DFT results

Within PET-OMat-S (machine-learned potential), hexagonal KMgSb (P63/mmc) (remark: without LO-TO splitting) is found to have a highest zone-center phonon frequency of 266 cm⁻¹.
Within GGA-PBEsol, trigonal Ba2SrZr3O9 (P3m1) (on the lattice of Ba2SrTi3O9) is found to have a calculated band gap of 3.39 eV.